BaMnZnF6 [P312] was studied in HSE06 (remark: without LO-TO splitting), where its top zone-centre optical mode equals 421 cm-1.

Within PET-OMAD-S (machine-learned potential), Al₂InP₂Sb [No. 44] (remark: without LO-TO splitting) is found to have a top zone-centre optical mode of 423 cm-1.

Ba4Zr3O10 [I4/mmm] was studied in HISS (remark: without LO-TO splitting), where its top zone-centre optical mode equals 724 cm-1.

Within r2SCAN, SnThK₂S₄ [No. 10] (on the lattice of Rb2ThSnS4) (remark: without LO-TO splitting) is found to have a top zone-centre optical mode of 280 cm-1.

P₂Te₅ [No. 12] was studied in LDA (remark: without LO-TO splitting), where its top zone-centre optical mode equals 266 cm-1.

Sn₂V₂Y [No. 139] (on the lattice of YV2Ge2) was studied in r2SCAN (remark: without LO-TO splitting), where its top zone-centre optical mode equals 351 cm-1.

Within r2SCAN, SnNi₃ [No. 139] (-3% biaxial strain in the (110) plane, other dimensions held) (remark: without LO-TO splitting) is found to have a top zone-centre optical mode of 297 cm-1.

Within r2SCAN, AlZnSbTe [No. 160] (+2% uniaxial strain along [1-100]) (remark: without LO-TO splitting) is found to have a top zone-centre optical mode of 317 cm-1.